PtMgF6 (space group C2/m, monoclinic) by r²SCAN+rVV10 shifted to the HSE06 gap => n∞ 1.63, high-frequency dielectric constant 2.67, real part of the complex refractive index at 589 nm 1.65, long-wavelength birefringence 0.095, double refraction for 589 nm light 0.101, Abbe's number 46
Cu2CeP2 (space group P-3m1, trigonal) by r²SCAN shifted to the HSE06 gap => n∞ 4.68, high-frequency dielectric constant 21.9, real part of the complex refractive index at 589 nm 5.28, long-wavelength birefringence 0.132, double refraction for 589 nm light 0.920, optical absorption edge at 1 μm⁻¹ (direct transitions only) 1.16 eV
WKRb2S4 (space group I-4, tetragonal) by r²SCAN+rVV10 shifted to the HSE06 gap => n∞ 2.07, high-frequency dielectric constant 4.28, real part of the complex refractive index at 589 nm 1.94, long-wavelength birefringence 0.010, double refraction for 589 nm light 0.229, optical absorption edge at 1 μm⁻¹ (direct transitions only) 1.74 eV
TmPm3Rb4S8 (space group R-3m, rhombohedral) by r²SCAN+rVV10 shifted to the HSE06 gap => n∞ 2.16, high-frequency dielectric constant 4.67, real part of the complex refractive index at 589 nm 2.27, long-wavelength birefringence 0.099, double refraction for 589 nm light 0.127, Abbe's number 14
PbRb3F7 (space group Cm, monoclinic) by r²SCAN shifted to the HSE06 gap => n∞ 1.47, high-frequency dielectric constant 2.16, real part of the complex refractive index at 589 nm 1.48, long-wavelength birefringence 0.016, double refraction for 589 nm light 0.019, Abbe's number 53
CoYb2BaO5 (space group Pnma, orthorhombic) by r²SCAN+U shifted to the HSE06 gap => n∞ 2.04, high-frequency dielectric constant 4.17, real part of the complex refractive index at 589 nm 2.11, long-wavelength birefringence 0.095, double refraction for 589 nm light 0.128, Abbe's number 17
Nb3ICl7 (space group P3m1, trigonal) by r²SCAN+rVV10 shifted to the HSE06 gap => n∞ 2.57, high-frequency dielectric constant 6.62, real part of the complex refractive index at 589 nm 2.20, long-wavelength birefringence 0.410, double refraction for 589 nm light 0.100, optical absorption edge at 1 μm⁻¹ (direct transitions only) 1.30 eV
KNaTeO3·3H2O (space group P31c) by r²SCAN shifted to the HSE06 gap => n∞ 1.65, high-frequency dielectric constant 2.73, real part of the complex refractive index at 589 nm 1.68, long-wavelength birefringence 0.071, double refraction for 589 nm light 0.079, Abbe's number 39